Q: What does optB88-vdW//rev-vdW-DF2 give for the reaction Al(CH3)3* → Al(CH3)2* + CH3* on Ru(0001) precovered with 11.8 F per nm² (1.02 nm² cell) (remark: the same calculation in rev-vdW-DF2 missed its lab check on clean surfaces' barriers; any barrier to entering the layer is left out; no saddle, as the path falls straight to the products; the top lies below the separated reactants or products)?
A: The energy of the proposed path's top relative to the gas-phase reactant is -1.97 eV.